DFT results

Compound  Symmetry  System  Functional  Remark  Result
amorphous form of InGaZnO$_{4}$  -  O atom (bonded to 2 In and 1 Ga; 3.87 Å from the defect) at an O vacancy (charge +2; the missing O was bonded to 3 In; nearest metals In at 2.1 Å, In at 2.2 Å, In at 2.2 Å, Zn at 3.0 Å and In at 3.2 Å)  DFT (r2SCAN)  such values missed their lab check; a learned potential made the glass  ¹⁷O C_Q 5.67 MHz; η$_{Q}$ 0.49
surface-hydroxylated ($\bar{1}$11)-oriented monoclinic HfO$_{2}$ carrying 2.3 terminally bound and 2.3 bridged OH per nm²  -  tetrakis(dimethylamido)hafnium adsorbed, 1.31 nm² surface unit cell  rev-vdW-DF2//r2SCAN+rVV10  not checked against measurements  E$_{ads}$ of the molecule (negative = bound) -2.41 eV
an isolated pair of neutral K and Hg atoms  -  lowest electronic state found, relative to the separate atoms  scalar-relativistic CCSD(T)  not checked against measurements  interatomic potential energy U(r) at r = 1.6 Å 18.77 eV; interatomic potential energy U(r) at r = 1.8 Å 10.11 eV; interatomic potential energy U(r) at r = 2 Å 5.652 eV; interatomic potential energy U(r) at r = 2.2 Å 3.142 eV; interatomic potential energy U(r) at r = 2.4 Å 1.730 eV; interatomic potential energy U(r) at r = 2.6 Å 0.926 eV
cubic gallium antimonide  -  hafnium on the gallium site (Hf$_{Ga}$), Δμ$_{i}$ = 0 for all elements, relative to the elemental phases  r2SCAN+rVV10 with HSE06 band edges  an unsure finite-size correction; not checked against measurements  ΔH$_{f}$ (E$_{F}$ = E$_{VBM}$ + E$_{g}$/2) 1.47 eV; lowest-formation-energy charge state at midgap 1 e
gas-phase dissociation TiCl2(NEtMe) → TiCl2 + NEtMe  -  -  PBE0-D3(BJ)//ωB97X-D3(BJ)  not checked against measurements  bond dissociation energy at 0 K 3.36 eV
gaseous ZrBr2  -  name: zirconium dibromide  binary-encounter-Bethe (BEB) theory on Hartree-Fock orbitals with an ωB97M-V threshold  not checked against measurements; its ionization threshold is unsure; Hartree-Fock's electronic state may differ from DFT's  total ionisation cross section σ$_{ion}$ for 50 eV electrons 12.8 Å²; total ionisation cross section σ$_{ion}$ for 70 eV electrons 12.8 Å²; total ionisation cross section σ$_{ion}$ for 100 eV electrons 12.0 Å²; total ionisation cross section σ$_{ion}$ for 200 eV electrons 8.97 Å²; total ionisation cross section σ$_{ion}$ for 500 eV electrons 5.05 Å²; total ionisation cross section σ$_{ion}$ for 1000 eV electrons 3.01 Å²
gaseous BClI2  -  name: chlorodiiodoborane  PBE0-D3(BJ)//ωB97X-D3(BJ)  not checked against measurements  adiabatic ionization energy (rearranged cation) 9.21 eV; vertical electron affinity 0.74 eV; adiabatic electron affinity (AEA) 1.17 eV; VDE (anion) 2.02 eV
gas-phase reaction Al(iBu)3 + NH3 → Al(iBu)2(NH2) + isobutane  -  -  transition-state theory on ωB97M-V//PBE0-D3(BJ)  not checked against measurements; the barrier from the reactants' complex may be much higher  decadic logarithm of the rate per molecule (s⁻¹) at T = 200 °C with 100 Pa of the co-reactant 0.0; decadic logarithm of the rate per molecule (s⁻¹) at T = 300 °C with 100 Pa of the co-reactant 0.5; decadic logarithm of the rate per molecule (s⁻¹) at T = 400 °C with 100 Pa of the co-reactant 0.8
GaF$_{3}$(01$\bar{1}$2) with a single GaF$_{3}$ unit added  -  reaction Ga* + 3 F* + 3 CH4(g) → Ga(CH3)3(g) + 3 HF(g) at the added Ga atom (originally bonded to 6 F), surface unit cell of 2.01 nm²  r2SCAN+rVV10  this method missed its lab check on which materials etch  overall energy of reaction per atom etched 6.03 eV
gaseous SbS⁺  -  singlet, cation of: antimony monosulfide  ωB97X-D3(BJ)  -  d(Sb–S) 2.108 angstrom
interstitial hydrogen in amorphous indium zinc oxide (In:Zn = 5:1)  -  sample #7, 174 atoms  DD-PBE0 + transition-state theory with r2SCAN prefactors  a learned potential made the glass; the activation energy is too high, to judge by measurements  log D (base 10, D in cm²/s) for the +1 charge state at 100 °C -16.9; log D (base 10, D in cm²/s) for the +1 charge state at 200 °C -13.9; log D (base 10, D in cm²/s) for the +1 charge state at 300 °C -11.9; log D (base 10, D in cm²/s) for the +1 charge state at 400 °C -10.5
gaseous RuO3(OSi(NH2)3)(OH)  -  -  ωB97X-D3(BJ)  a species has a lower, rearranged form  dipole moment 3.88 D
loss of Cl⁻ from GaCl$_{3}$(OH$_{2}$) on gas-phase electron attachment to leave neutral GaCl$_{2}$(OH$_{2}$)  -  -  CCSD(T)//ωB97X-D3(BJ)  not checked against measurements  thermodynamic threshold energy at 0 K 0.85 eV
gas-phase reaction SiMe2(OMe)2 + HF → SiMe2F(OMe) + MeOH  -  -  transition-state theory on ωB97M(2)//PBE0-D3(BJ)  not checked against measurements; the barrier from the reactants' complex may be much higher  decadic logarithm of the rate per molecule (s⁻¹) at T = 200 °C with 100 Pa of the co-reactant -4.3; decadic logarithm of the rate per molecule (s⁻¹) at T = 300 °C with 100 Pa of the co-reactant -3.1; decadic logarithm of the rate per molecule (s⁻¹) at T = 400 °C with 100 Pa of the co-reactant -2.3
gas-phase abstraction Pt(MeCp)(CH3)3 + Cl → Pt(MeCp)(CH2)(CH3)2 + HCl  -  -  ωB97X-D3(BJ)  -  d(C-H) for the reacting bond of reactant 1 1.10 angstrom; Mayer bond index for the C-H bond that reacts in the first reactant 0.96; atomic charge of Pt in the first reactant from Hirshfeld population analysis 0.49 e; Hirshfeld atomic charge of the carbon at the reaction centre in the first reactant -0.22 e
α-cristobalite SiO$_{2}$(101) with single silanols (one OH per surface Si) at 4.9 per nm²  -  reaction O-SiMe2(NMe2)* + O3 → O-SiMe(NMe2)(CH2-OOOH)* (oxidant's insertion; following O-H* + SiMe2(NMe2)2 → O-SiMe2(NMe2)* + HNMe2; the grafted Si is bonded to one O of the surface), surface cell area 1.63 nm²  r2SCAN+rVV10  not checked against measurements; an electron probably moves on adsorption; the surface has already gained unpaired spins  binding energy before reaction (negative if bound) -0.55 eV
gaseous CuF(dmap)  -  name: (1-dimethylamino-2-propoxo)fluorocopper  ωB97M-V without VV10//ωB97X-D3(BJ)  not checked against measurements  static isotropic electronic polarizability α$_{iso}$ 14.5 Å³
gaseous CrBr4⁺  -  doublet, cation of: chromium tetrabromide  ωB97X-D3(BJ)  a ground state's spin is unsure  zero-point energy E$_{ZP}$ 0.130 eV; smallest harmonic wavenumber 79 cm^-1; highest normal-mode frequency (harmonic) 466 cm^-1
clean MgO(100) surface  -  C atom (bonded to 3 H and O) of intact adsorbed MeOH, adsorbate coverage of 0.71 per nm²  HSE06 ΔSCF on r2SCAN+rVV10 geometries  not checked against measurements  shift in carbon 1s binding energy from that of C bonded to 3 H and O in methanol vapor -1.11 eV
rutile-type TiO$_{2}$ with 1 substitutional Al on the Ti sublattice and 1 interstitial H per 8-formula-unit cell  -  lowest-energy configuration found, (001) film under -2% biaxial strain, space group P1  r2SCAN+rVV10  not checked against measurements  ECoN(Ti) 5.8; largest titanium shift from the ideal position 0.22 angstrom; largest oxygen shift from the ideal position 0.24 angstrom; avg. bond distance for H 0.984 angstrom; shortest H bond length 0.984 angstrom; ECoN(H) 1
antipolar orthorhombic (Pbca) ZrO2 with Y on 6.25% of the cation sites, Sc on 6.25% of the cation sites and compensating vacancies on 3.12% of the O sites  -  stress-free, one quasi-random Zr28Y2Sc2O62 cell  HSE06 on r2SCAN+rVV10 geometries  not checked against measurements  calculated electronic band gap (counting any defect levels) 5.14 eV
pristine Mo(110)  -  reaction MoO2Cl2 → MoO2Cl* + Cl* at a full inhibitor layer of HCOOH (bound by HCOOH → CHO2* + ½ H2; 7.2 per nm²), less one molecule per cell,, 1.54 nm² surface unit cell  optB88-vdW//r2SCAN+rVV10  not checked against measurements  saddle-point energy relative to the isolated reactants -1.16 eV; energy barrier with respect to the adsorbed state 0.77 eV; E(adsorbed products) − E(separated reactants) -1.13 eV
orthorhombic titanium disilicide  Fddd  cobalt on the titanium site (Co$_{Ti}$), lattice parameters ordered a < b < c  DFT (r2SCAN)  -  Ω$_{rel}$ (supercell size: 192 sites) -7.9 Å³; distance from the point-defect atom to the closest silicon atom 2.47 angstrom; Bader net charge of the cobalt atom forming the defect -0.17 e
dissociative electron ionization of gaseous In(O$_{2}$CH) to rearranged O$_{2}$CH⁺ + In + 2e⁻  -  -  B2GP-PLYP-D3(BJ)//ωB97X-D3(BJ)  not checked against measurements  thermodynamic threshold energy at 0 K 12.02 eV
isolated system of one neutral potassium atom and one neutral silver atom  -  state: lowest found, energy reference: free atoms  scalar-relativistic LDA  not checked against measurements  interatomic potential energy U(r) at r = 0.25 Å 9315.2 eV; interatomic potential energy U(r) at r = 0.3 Å 6214.9 eV; interatomic potential energy U(r) at r = 0.35 Å 4217.7 eV; interatomic potential energy U(r) at r = 0.4 Å 2945.2 eV; interatomic potential energy U(r) at r = 0.45 Å 2126.4 eV; interatomic potential energy U(r) at r = 0.5 Å 1575.6 eV
the midpoint of the slip by 1/6[11-2] on (111) in a random fcc Ir0.25Rh0.75 alloy  -  without segregation  DFT (r2SCAN)  rough  excess volume of the fault per unit area 0.06 angstrom
amorphous WO3 with 4.1 OH per nm² (a model of tungsten's native oxide) versus amorphous Si3N4 with 4.3 NH2 and 4.3 NH per nm²  -  initial uptake of MoF6 with no inhibitor, precursor at 10 Pa  transition-state theory on optB88-vdW//r2SCAN+rVV10 (no better than guessing on published processes)  r2SCAN+rVV10 missed its lab check on sticking probabilities; first steps on ideal surfaces, not a film's selectivity; one patch of a glass that a learned potential made; the limits are for a further step that takes 1 s or no time; the slab has a lower form; this approach missed its lab check on selectivity; uptake on oxidised W may be too high  lower-bound estimate of the decadic logarithm of the uptake-rate ratio of oxidised W to Si$_{3}$N$_{4}$ at 250 °C -7.6; lower-bound estimate of the decadic logarithm of the uptake-rate ratio of oxidised W to Si$_{3}$N$_{4}$ at 400 °C -5.7; lower-bound estimate of the decadic logarithm of the uptake-rate ratio of oxidised W to Si$_{3}$N$_{4}$ at 550 °C -5.5; log10(r$_{ox}$-W/r_Si$_{3}$N$_{4}$) upper bound (250 °C) 0.5; log10(r$_{ox}$-W/r_Si$_{3}$N$_{4}$) upper bound (400 °C) 1.8; log10(r$_{ox}$-W/r_Si$_{3}$N$_{4}$) upper bound (550 °C) 2.1
substitutional chlorine on the oxygen site in an orthorhombic Hf$_{0.5}$Zr$_{0.5}$O$_{2}$ capacitor with TiN(111) top and bottom electrodes  -  interface #1, 1.6 Å from the electrode's outermost atomic layer, first shell of 3 Ti and 1 Zr, 6.3×10¹³/cm²  DFT (PBEsol)  one site in one model; the defect moves or rebonds away from this site  number of electrons transferred from the defect to the electrode (Bader) 0.39; net Bader charge of the Cl atom -0.91 e
monoclinic zirconia  P2$_{1}$/c  hydrogen–oxygen defect pair (H$_{i}$–O$_{i}$), charge -1, atom: O with 1 H at 0.97 Å, 3 Zr at 2.19 to 2.38 Å and 6 O at 2.32 to 2.65 Å, part of the defect  DFT (r2SCAN)  -  ground-state Bader charge of O -1.32 e
a-Al$_{2}$O$_{3}$ with OH coverage of 7.2 nm⁻²  -  surface O atom (bonded to H and 2 Al; donating an H bond to O; 2.5 Å below the adsorbate-free surface's top heavy atom) beside intact adsorbed SiH2I2, adsorbate coverage of 0.90 per nm²  PBEsol ΔSCF on r2SCAN+rVV10 geometries  its lab check passed, but had no case like this; one small patch, and a learned potential made the glass; the surface is metastable, as it has a lower form; partly dissociated, with a bond stretched by over 18%; a bond of the surface opens  O 1s binding energy (referenced to the vacuum level of the adsorbate-free surface, calibrated to one measured line) 537.84 eV; oxygen 1s core-electron binding energy shift (ΔCEBE) from the same level in the substrate 1.80 eV
the gas-phase dissociation SiMe2(vinyl)⁺ → SiMe2⁺ + C2H3  -  -  ωB97M-V//ωB97X-D3(BJ)  not checked against measurements  E$_{diss}$ at 0 K 4.75 eV
hydrogen interstitial close to the amorphous Al$_{2}$O$_{3}$/amorphous In$_{3}$GaZn$_{2}$O$_{8}$ interface  -  site in a-In$_{3}$GaZn$_{2}$O$_{8}$ at 2.1 Å from interface no. 1, bound to 1 O in the +1 state and to 1 In plus 1 Zn in the -1 state  TASK  one site in one model; one charge is only metastable; the glass itself may hold the carrier; includes a wider rearrangement of the stack; the same calculation in HSE06 missed its lab check  (+1/-1) charge transition level above the VBM of amorphous In$_{3}$GaZn$_{2}$O$_{8}$ 2.50 eV